{"compound": "Li₂Ga₂₂Ge₃", "space_group": "P1", "system": "dopant pair: middle", "method": "r2SCAN", "remark": "doubtful: it includes the strain energy of another functional's geometry", "defect–defect interaction energy (negative if attractive) [eV]": -0.883}